Task: estimate the r²SCAN result for ZnHfN2 (P3m1).
Answer: formation energy -1.2 eV per atom

Q: What does r²SCAN give for SnV2Br6 (P222_1)?
A: The theoretical least direct gap is 1.52 eV.

Q: What does HSE give for Cs3As (P63cm)?
A: The theoretical band gap is 0.7 eV.

Q: What does the study of a defect (r2SCAN+rVV10, against HSE06's band edges, with one trapped carrier's self-interaction removed) give for the Si_P defect in PbSnP4N8 (R3m)?
A: The defect's formation energy in mid-gap, under the growth that favours it is 0.91 eV.

Q: What does r²SCAN give for Ti5Te4 (I4/m)?
A: The magnetic moment is 0.0 μB per atom.

Task: estimate the r²SCAN result for LaPr3Ga4O12 (Pm).
Answer: volume 12 Å³ per atom

Q: What does r²SCAN give for PtCu2Si3 (P63/mmc)?
A: The magnetic moment is 0.0 μB per atom.

Q: What does r²SCAN give for Na6LiAl3Ge2O12 (Pc)?
A: The energy above competing phases is 31 meV/atom and the cohesive energy is 4.90 eV/atom.